Simulation summary

cubic Al₄Cu₃O₁₂Y (Im3̄) was studied in r2SCAN meta-GGA, where its magnetic moment equals 0.0 μB/atom. Within r2SCAN meta-GGA, the cubic KRu₄Sb₁₂(100) surface (Im3̄) is found to have a surface energy σ of 0.8 J/m2. Within r2SCAN meta-GGA, MgAuGa (F-43m) is found to have an enthalpy of formation of -0.4 eV per atom. monoclinic C₄Sc₄Ta (C2/m) was studied in r2SCAN meta-GGA, where its calculated density equals 5.51 g/cc, its decomposition energy (negative if stable) equals 34 meV per atom, its atomization energy per atom equals 6.74 eV per atom and its electronic density of states at the Fermi level N(E_F) equals 0.22 per eV per atom. FeSi22O44(PO4) (P1) was studied in r2SCAN meta-GGA, where its modulus of elasticity in shear equals 41 GPa and its Young's modulus of elasticity equals 90 GPa. Within r2SCAN meta-GGA, Zr2TiN3 (I4/mmm) is found to have an average volume per atom of 11 Å^3/atom. the orthorhombic NiO₈OsSr₄(001) surface (Cmmm) was studied in r2SCAN meta-GGA, where its surface energy σ equals 0.9 J/m2. hexagonal La₂RuSi₃ (P6/mmm) was studied in r2SCAN meta-GGA, where its enthalpy of formation equals -0.8 eV per atom. Within r²SCAN+rVV10, hexagonal Ir₃Mo₃Pt (P6₃/m) is found to have an average volume per atom of 15 Å^3/atom. tetragonal Al₆Fe₄Ga (I4mm) was studied in r2SCAN meta-GGA, where its largest local moment equals 2.20 μ_B, its magnetization equals 0.00 T, its magnitude of the spin polarisation P at the Fermi energy equals 0.00 % and its magnetic energy difference ΔE = E_other − E_FM (lowest-energy other order) equals -36 meV per magnetic atom. rhombohedral SbScSe₃ (R3m) was studied in a fit to the RPA's screening (on r²SCAN's bands), where its screening parameter μ equals 1.22 Å⁻¹. Within r2SCAN meta-GGA, triclinic Ag₈Al₆F₃₂InTc (P1̄) (remark: the magnetic order is undecided) is found to have a largest local moment of 1.14 μ_B, a magnetization of 0.04 T and a magnetic energy difference ΔE = E_other − E_FM (lowest-energy other order) of 0.0 meV per magnetic atom. monoclinic AgAuSe (C2/m) was studied in r2SCAN meta-GGA, where its average volume per atom equals 22 Å^3/atom. Nb2SiC (P63/mmc) was studied in r2SCAN meta-GGA, where its magnetic moment equals 0.0 μB/atom. the orthorhombic Ge₁₀RbTe₂Y₁₂(010) surface (Cmmm) was studied in r2SCAN meta-GGA, where its work function Φ equals 2.2 eV. Within r2SCAN meta-GGA, hexagonal As₃LiNa₂Ti₃ (P6₃/mcm) is found to have a largest local moment of 1.14 μ_B, a magnetization of 0.00 T, a magnitude of the spin polarisation P at the Fermi energy of 0.00 % and a magnetic energy difference ΔE = E_other − E_FM (lowest-energy other order) of -6 meV per magnetic atom. trigonal B₄N₄O₆Ti₃ (P312) was studied in r2SCAN meta-GGA, where its computed bandgap equals 0.6 eV. trigonal GeTe₃ (P3̄m1) was studied in r²SCAN+rVV10, where its modulus of elasticity in shear equals 5 GPa and its Young's modulus of elasticity equals 16 GPa. The (11-23) surface of Li3Sr2Bi (R-3m) was studied in r²SCAN+rVV10, where its work function Φ equals 2.8 eV. A neutral N vacancy in Li9Zn7N8 (F-43m) (N-rich) was studied in r2SCAN meta-GGA, where its defect formation enthalpy ΔH_f equals 0.2 eV. orthorhombic HfMgSc₂Te₆ (Fdd2) was studied in r²SCAN+rVV10, where its enthalpy of formation equals -1.2 eV per atom. The (210) surface of TiTaW2 (Fm-3m) was studied in r2SCAN meta-GGA, where its surface energy σ equals 3.0 J/m2. monoclinic BiCuO₂ (C2/c) was studied in HSE06 hybrid DFT, where its computed lowest direct bandgap equals 2.61 eV, its computed E_gap with SO coupling equals 2.10 eV, its calculated density equals 6.87 g/cc and its decomposition energy (negative if stable) equals 49 meV per atom. tetragonal LiOH (lithium hydroxide) (P4/nmm) was studied in r²SCAN+D4, where its layer exfoliation energy equals 17.8 meV Å⁻² and its exfoliation energy excluding the vdW contribution equals 12.0 meV Å⁻².